Computed values

| crystal | case | functional | remark | result |
|---|---|---|---|---|
| scission of surface-bound Ru(CH2CHCHCH2)(CO) into surface-bound Ru(CH2CHCHCH2) and CO on Ru(0001) | - | harmonic transition-state theory on optB88-vdW//rev-vdW-DF2 | the same calculation in rev-vdW-DF2 missed its lab check on barriers | log10 k_fwd (s⁻¹) at 200 °C 5.8; log10 k_fwd (s⁻¹) at 300 °C 7.1; log10 k_fwd (s⁻¹) at 400 °C 8.1; log10 of the site-normalized backward rate constant in s⁻¹ at unit coverages, 300 °C 8.4 |
| the reaction C2H5* → C2H4* + H* on Mo(110) | - | harmonic transition-state theory on RPBE//rev-vdW-DF2 | - | log10 k_fwd (s⁻¹) at 200 °C 10.3; log10 k_fwd (s⁻¹) at 300 °C 10.8; log10 k_fwd (s⁻¹) at 400 °C 11.1; log10 of the site-normalized backward rate constant in s⁻¹ at unit coverages, 300 °C 6.2 |
| H loss from Ta(NH)I2* to give TaNI2* and H* on the N-terminated (10-11) facet of epsilon-TaN | - | harmonic transition-state theory on optB88-vdW//rev-vdW-DF2 | the same calculation in rev-vdW-DF2 missed its lab check on barriers | log10 k_fwd (s⁻¹) at 200 °C 2.8; log10 k_fwd (s⁻¹) at 300 °C 4.5; log10 k_fwd (s⁻¹) at 400 °C 5.8; log10 of the site-normalized backward rate constant in s⁻¹ at unit coverages, 300 °C -2.0 |
| dissociation of adsorbed NH into adsorbed H and N on W(110) | - | harmonic transition-state theory on optB88-vdW//rev-vdW-DF2 | the same calculation in rev-vdW-DF2 missed its lab check on barriers | log10 k_fwd (s⁻¹) at 200 °C 1.2; log10 k_fwd (s⁻¹) at 300 °C 3.3; log10 k_fwd (s⁻¹) at 400 °C 4.8; log10 of the site-normalized backward rate constant in s⁻¹ at unit coverages, 300 °C 0.5 |
| reaction Rh(C2H4)2(acac)* + H* → Rh(C2H4)2* + Hacac* on Rh(111) | Hacac: acetylacetone (enol), acac: acetylacetonate | harmonic transition-state theory on optB88-vdW//rev-vdW-DF2 | the same calculation in rev-vdW-DF2 missed its lab check on barriers; only an estimate, as no saddle converged | log10 of the forward rate coefficient in s⁻¹ per surface site at 200 °C, for unit coverages of the reactants 5.4; log10 of the forward rate coefficient in s⁻¹ per surface site at 300 °C, for unit coverages of the reactants 7.1; log10 of the forward rate coefficient in s⁻¹ per surface site at 400 °C, for unit coverages of the reactants 8.3; log10 of the site-normalized backward rate constant in s⁻¹ at unit coverages, 300 °C 8.0 |
| reaction N2* → 2 N* on Si-terminated CoSi2(111) precovered with 16.1 Si per nm² | slab cell with a surface area of 1.12 nm² | harmonic transition-state theory on optB88-vdW//rev-vdW-DF2 | the same calculation in rev-vdW-DF2 missed its lab check on clean surfaces' barriers; the surface itself rearranges | log10 k_fwd (s⁻¹) at 200 °C -6.9; log10 k_fwd (s⁻¹) at 300 °C -4.2; log10 k_fwd (s⁻¹) at 400 °C -2.2; log10 of the reactive uptake coefficient per gas-surface collision at T = 300 °C -16.4 |
| CH3O* → CH3* + O* step on the Al-terminated γ-TiAl(110) slab | - | harmonic transition-state theory on r2SCAN+rVV10//rev-vdW-DF2 | the same calculation in rev-vdW-DF2 missed its lab check on barriers; the energy of spin polarization is rev-vdW-DF2's; the program warned about an electronic state; the slab's lower magnetic state isn't used | log10 k_fwd (s⁻¹) at 200 °C 1.6; log10 k_fwd (s⁻¹) at 300 °C 3.8; log10 k_fwd (s⁻¹) at 400 °C 5.3 |
| the reaction NbBr* → Nb* + Br* on Si-terminated NbSi2(10-12) | - | harmonic transition-state theory on optB88-vdW//rev-vdW-DF2 | the same calculation in rev-vdW-DF2 missed its lab check on barriers | log10 k_fwd (s⁻¹) at 200 °C 1.2; log10 k_fwd (s⁻¹) at 300 °C 3.2; log10 k_fwd (s⁻¹) at 400 °C 4.5 |
| SiCl3CH3(ads) → SiCl2CH3(ads) + Cl(ads) on the Ir(111) surface | - | harmonic transition-state theory on rev-vdW-DF2 | this method missed its lab check on barriers | log10 k_fwd (s⁻¹) at 200 °C 7.1; log10 k_fwd (s⁻¹) at 300 °C 8.0; log10 k_fwd (s⁻¹) at 400 °C 8.6; log10 of the site-normalized backward rate constant in s⁻¹ at unit coverages, 300 °C -3.3; log10 of the reactive uptake coefficient per gas-surface collision at T = 300 °C -3.9 |
| reaction Hdmap* → dmap* + H* on Ni-terminated δ-Ni2Si(100) (axes b < a < c) | Hdmap: 1-dimethylamino-2-propanol, dmap: 1-dimethylamino-2-propoxide | harmonic transition-state theory on RPBE//rev-vdW-DF2 | - | log10 k_fwd (s⁻¹) at 200 °C 4.9; log10 k_fwd (s⁻¹) at 300 °C 6.3; log10 k_fwd (s⁻¹) at 400 °C 7.2; log10 of the site-normalized backward rate constant in s⁻¹ at unit coverages, 300 °C 4.0; log10 of the reactive uptake coefficient per gas-surface collision at T = 300 °C -9.6 |
| HN(CH3)2(ads) → CH3NHCH2(ads) + H(ads) on the Ni(111) surface | - | harmonic transition-state theory on RPBE//rev-vdW-DF2 | - | log10 k_fwd (s⁻¹) at 200 °C 2.9; log10 k_fwd (s⁻¹) at 300 °C 4.6; log10 k_fwd (s⁻¹) at 400 °C 5.8; log10 of the site-normalized backward rate constant in s⁻¹ at unit coverages, 300 °C 6.5; log10 of the reactive uptake coefficient per gas-surface collision at T = 300 °C -10.6 |
| MoO2Br2* + H* → MoO2Br* + HBr* on the Si-terminated (10-11) surface of hexagonal MoSi2 | - | harmonic transition-state theory on RPBE//rev-vdW-DF2 | - | log10 of the forward rate coefficient in s⁻¹ per surface site at 200 °C, for unit coverages of the reactants -0.6; log10 of the forward rate coefficient in s⁻¹ per surface site at 300 °C, for unit coverages of the reactants 1.9; log10 of the forward rate coefficient in s⁻¹ per surface site at 400 °C, for unit coverages of the reactants 3.7; log10 of the site-normalized backward rate constant in s⁻¹ at unit coverages, 300 °C 7.5 |
| AlH2I_ads → AlHI_ads + H_ads on aluminum-terminated theta-phase CuAl2(001) | - | harmonic transition-state theory on RPBE//rev-vdW-DF2 | - | log10 k_fwd (s⁻¹) at 200 °C 11.1; log10 k_fwd (s⁻¹) at 300 °C 11.4; log10 k_fwd (s⁻¹) at 400 °C 11.7; log10 of the site-normalized backward rate constant in s⁻¹ at unit coverages, 300 °C 12.0; log10 of the reactive uptake coefficient per gas-surface collision at T = 300 °C 0.0 |
| surface reaction CHCCCHC(ad) → CHCC(ad) + CHC(ad) on Si-terminated TiSi2(021) (C49 phase, axis order a < c < b) | - | harmonic transition-state theory on rev-vdW-DF2 | this method missed its lab check on barriers; the surface itself rearranges | log10 k_fwd (s⁻¹) at 200 °C 2.3; log10 k_fwd (s⁻¹) at 300 °C 4.4; log10 k_fwd (s⁻¹) at 400 °C 5.8 |
| surface reaction Si3H8_ads + I_ads → SiH3SiH2SiH2_ads + HI_ads on Si-terminated Mo3Si(110) | - | harmonic transition-state theory on optB88-vdW//rev-vdW-DF2 | the same calculation in rev-vdW-DF2 missed its lab check on barriers | log10 of the forward rate coefficient in s⁻¹ per surface site at 200 °C, for unit coverages of the reactants 0.2; log10 of the forward rate coefficient in s⁻¹ per surface site at 300 °C, for unit coverages of the reactants 2.3; log10 of the forward rate coefficient in s⁻¹ per surface site at 400 °C, for unit coverages of the reactants 3.9 |
| reaction SiClOC(CH3)(CHC(CH3)(O))* → acac* + SiCl* on Ni/Si-terminated NiSi(010) (axes b < a < c) | acac: acetylacetonate | harmonic transition-state theory on rev-vdW-DF2 | this method missed its lab check on barriers | log10 k_fwd (s⁻¹) at 200 °C 9.1; log10 k_fwd (s⁻¹) at 300 °C 9.9; log10 k_fwd (s⁻¹) at 400 °C 10.4; log10 of the site-normalized backward rate constant in s⁻¹ at unit coverages, 300 °C 7.2 |
| splitting of surface-bound MoO(NH2)(OH) into surface-bound MoO(NH)(OH) and one hydrogen adatom on the (001) face of beta-Mo2N terminated by molybdenum and nitrogen | - | harmonic transition-state theory on rev-vdW-DF2 | this method missed its lab check on barriers; the program warned about an electronic state | log10 k_fwd (s⁻¹) at 200 °C 0.2; log10 k_fwd (s⁻¹) at 300 °C 2.6; log10 k_fwd (s⁻¹) at 400 °C 4.2; log10 of the site-normalized backward rate constant in s⁻¹ at unit coverages, 300 °C 1.1 |